Computed values

compound	theory	remark	result
SrO (001) covered by Ti (0001)	r²SCAN+rVV10 with HSE06 band edges	-	electron barrier 0.56 eV
Ti5Si3 in contact with GaSb (100)	r²SCAN with HSE06 band edges	this method failed a lab check: a barrier's change between two contacts on one III–V crystal; this method failed a lab check: a barrier's change between two nitrides or other such compounds on Si or Ge	electron barrier 0.45 eV; hole barrier 0.09 eV
Nb4O5 (100) [P42/nmc] on top of Sc2Te3 (001) [Fddd]	r²SCAN+rVV10 with HSE06 band edges	this method failed a lab check: a barrier's change between two metals on one substrate	electron barrier 0.09 eV; hole barrier 0.24 eV
Ir in contact with InP (100)	r²SCAN with HSE06 band edges	this method failed a lab check: a barrier's change between two contacts on one III–V crystal; this method failed a lab check: a barrier's change between two nitrides or other such compounds on Si or Ge	electron barrier 0.59 eV; hole barrier 0.75 eV
Y on 4H-SiC(0001)	r²SCAN with HSE06 band edges	this method failed its lab check	electron barrier 0.88 eV; hole barrier 2.25 eV
Sb (0001) [R-3m] on top of HfZrO4 (001) [P21] [ferroelectric hafnia (100)]	r²SCAN+rVV10 with HSE06 band edges	this method failed a lab check: a barrier's change between two metals on one substrate	electron barrier 1.71 eV; hole barrier 4.01 eV
Ta2Ni in contact with AlGaAs2 (110)	r²SCAN with HSE06 band edges	this method failed its lab check	electron barrier 0.87 eV; hole barrier 0.87 eV
NbIr3 in contact with diamond (100)	r²SCAN with HSE06 band edges	this method failed its lab check	electron barrier 4.29 eV; hole barrier 1.01 eV
Bi2O3 (−101) covered by Pd (111)	r²SCAN+rVV10 with HSE06 band edges	-	electron barrier 1.88 eV
Cr in contact with AlP (001)	r²SCAN with HSE06 band edges	this method failed a lab check: a barrier's change between two contacts on one III–V crystal; this method failed a lab check: a barrier's change between two nitrides or other such compounds on Si or Ge	electron barrier 0.75 eV; hole barrier 1.50 eV
Pt3Te4 (0001) [R-3m] on top of Ba2PdF6 (111) [Cmce]	r²SCAN+rVV10 with HSE06 band edges	this method failed a lab check: a barrier's change between two metals on one substrate	electron barrier 2.44 eV; hole barrier 1.58 eV
MoSi2 in contact with Si (100), with Hf segregation	r²SCAN with HSE06 band edges	this method failed its lab check	electron barrier 0.52 eV; hole barrier 0.59 eV
AlO0.33N0.78/3C-SiC heterojunction	r²SCAN with hybrid band edges	a learned potential made the glass; this method failed its lab check	electron barrier 1.526 eV; hole barrier 0.616 eV
MgGa2 in contact with GaN (10-10)	r²SCAN with HSE06 band edges	this method failed its lab check	electron barrier 1.33 eV; hole barrier 1.82 eV
DyH2 (111) [Fm-3m] on top of RbYS2 (10-14) [R-3m]	r²SCAN+rVV10 with HSE06 band edges	this method failed a lab check: a barrier's change between two metals on one substrate; 4f levels left out	electron barrier 0.22 eV; hole barrier 3.01 eV
ScPt3 (100) [Pm-3m] on top of BaTiO3 (100) [Amm2]	r²SCAN+rVV10 with HSE06 band edges	this method failed a lab check: a barrier's change between two metals on one substrate	electron barrier 0.42 eV; hole barrier 3.09 eV
Ir (111) [Fm-3m] on top of MgB7 (011) [Imma]	r²SCAN+rVV10 with HSE06 band edges	this method failed a lab check: a barrier's change between two metals on one substrate	electron barrier 1.21 eV; hole barrier 0.94 eV
Rh2Ge in contact with Ge (111)	r²SCAN with HSE06 band edges	-	electron barrier 0.65 eV; hole barrier 0.00 eV
ZrRu (100) [Pm-3m] on top of In2O3 (100) [Ia-3]	r²SCAN+rVV10 with HSE06 band edges	this method failed a lab check: a barrier's change between two metals on one substrate	electron barrier -0.66 eV; hole barrier 3.27 eV
HfGa2 in contact with CdZnTe2 (001)	r²SCAN with HSE06 band edges	this method failed its lab check	electron barrier 0.87 eV; hole barrier 0.60 eV
Ru in contact with BP (110)	r²SCAN with HSE06 band edges	this method failed a lab check: a barrier's change between two contacts on one III–V crystal; this method failed a lab check: a barrier's change between two nitrides or other such compounds on Si or Ge	electron barrier 1.22 eV; hole barrier 0.72 eV
TiSi2 on Si(001), with segregated Zn	r²SCAN with HSE06 band edges	this method failed its lab check	electron barrier 0.56 eV; hole barrier 0.56 eV
Pd on BeTe(001)	r²SCAN with HSE06 band edges	this method failed a lab check: a barrier's change between two contacts on one III–V crystal; this method failed a lab check: a barrier's change between two nitrides or other such compounds on Si or Ge	electron barrier 1.95 eV; hole barrier 0.46 eV
PaIr3 (100) [Pm-3m] on top of LaOF (001) [P4/nmm]	r²SCAN+rVV10 with HSE06 band edges	this method failed a lab check: a barrier's change between two metals on one substrate	electron barrier 3.49 eV; hole barrier 2.90 eV